Simulation summary

Q: What does r²SCAN+rVV10 give for tetragonal Li8PbCd4Sn3Te16 (#115)?
A: The bulk modulus K is 29 GPa.

Task: estimate the derived from a search for surface states (r²SCAN+rVV10) result for cubic BeTe (#216).
Answer: surface-to-bulk band gap ratio (semilocal DFT) 85 %

Task: estimate the r²SCAN+rVV10 result for tetragonal Hf9PdZn3Pb (#99).
Answer: E_form -0.2 eV per atom

Task: estimate the r²SCAN result for monoclinic CsRbGaAlSe4 (#5).
Answer: crystal density 3.90 g/cm3, energy relative to competing phases 17 meV/atom and energy of cohesion 3.50 eV per atom

Task: estimate the r²SCAN result for trigonal Dy5Cr(BO3)6 (#147) (remark: 4f moments left out; the magnetic order is undecided).
Answer: largest site-resolved magnetic moment 2.48 Bohr magnetons, saturation magnetic polarisation J_s 0.10 T and FM stabilisation energy against the most favourable competing order 0.0 meV per magnetic atom

Task: estimate the r²SCAN result for Mg7SnTe8 (F-43m).
Answer: G-modulus 6 GPa and E 16 GPa

Q: What does r²SCAN+U+rVV10 give for the orthorhombic Cu2Sc2O5(010) surface (#33)?
A: The surface formation energy is 1.5 J/m^2.

Q: What does r²SCAN+U give for cubic Ac2FeAlO6 (#225)?
A: The G-modulus is 117 GPa and the E is 292 GPa.

Q: What does GW (G₀W₀@r²SCAN) give for RbMgAs (P4/nmm) (start: r²SCAN)?
A: The calculated band-gap energy is 2.7 eV.

Task: estimate the r²SCAN result for trigonal Li5W7Si4N18 (#156).
Answer: E_form -0.9 eV per atom

Task: estimate the r²SCAN result for tetragonal CuAgAu2 (#123).
Answer: crystal density 14.72 g/cm3, energy relative to competing phases -2 meV/atom, energy of cohesion 3.47 eV per atom and density of states at the Fermi energy 0.27 per eV per atom

Task: estimate the r²SCAN+rVV10 result for the monoclinic K2PbSnBr2Cl4(11-1) surface (#14) (remark: perhaps lowered by a distortion).
Answer: surface formation energy 0.2 J/m^2

Q: What does r²SCAN give for Ni3IrPt6B (Cmcm)?
A: The E_form is -0.1 eV per atom.

Q: What does PBEsol give for the tetragonal VW4Ge2Si(211) surface (#140)?
A: The work function is 4.6 eV.

Task: estimate the r²SCAN result for the tetragonal Ta4MnSi3(310) surface (#140).
Answer: surface formation energy 2.6 J/m^2

Q: What does r²SCAN give for the (110) surface of LiAc2AgO4 (P4/mmm) (remark: may be polar)?
A: The surface formation energy is 1.5 J/m^2.

Q: What does r²SCAN+rVV10 give for orthorhombic MgF2 (#62)?
A: The G-modulus is 33 GPa and the E is 79 GPa.
Experiment gives MgF2 (P42/mnm) a shear modulus of 53.9 GPa and a Young's modulus of 140 GPa (single crystal).

Task: estimate the band alignment (HSE06, as a correction to r²SCAN+rVV10) result for the orthorhombic AlP(001) surface (#61) (against: water) (remark: about 0.3 eV more on a face of like energy).
Answer: HER driving force of conduction-band electrons at pH 7 from HSE06 0.44 eV and HSE06 limiting driving force for water splitting at pH 7 on the most stable surface 0.44 eV

Task: estimate the r²SCAN result for hexagonal TaWCN (#174).
Answer: net spin moment 0.0 μ_B/atom

Task: estimate the r²SCAN result for Li3Sr2SbO6 (Fddd).
Answer: crystal density 4.59 g/cm3, energy relative to competing phases 106 meV/atom and energy of cohesion 4.61 eV per atom

Task: estimate the r²SCAN result for triclinic YBi3Mg10O16 (#1).
Answer: calculated smallest direct band-gap energy E_g,dir 1.33 eV

Task: estimate the the study of a defect (r²SCAN, along one configuration coordinate) result for C_N in orthorhombic ZnSiN2 (#33).
Answer: RT width of the acceptor PL band 0.54 eV and HR factor of the defect 8.0

Q: What does HSE06 give for monoclinic CdGa4S7 (#5)?
A: The calculated band-gap energy is 3.1 eV.

Task: estimate the HSE06 result for orthorhombic Rb2O2 (#71).
Answer: mean atomic volume 22 Å3/atom